First-principles data

Within r²SCAN+rVV10, a single Mo adatom on one layer of pseudomorphic Rh on Ir(111) (remark: the program warned about an electronic state; the added element's arrangement is assumed) is found to have a distance to the nearest Rh atom (at its lowest site) of 2.29 Å, a height above the clean surface's outermost atom (at its lowest site) of 1.63 Å, a Bader charge (at its lowest site) of 0.74 e and a magnitude of its Hirshfeld spin moment (at its lowest site) of 0.00 μB. a single Rh adatom on Rh(111) with Sb in a quarter of its top layer was studied in PBEsol (remark: the added element's arrangement is assumed), where its distance to the nearest Rh atom (at the easiest hop's saddle) equals 2.39 Å, its height above the clean surface's outermost atom (at the easiest hop's saddle) equals 1.70 Å, its Bader charge (at the easiest hop's saddle) equals -0.15 e and its magnitude of its Hirshfeld spin moment (at the easiest hop's saddle) equals 0.00 μB.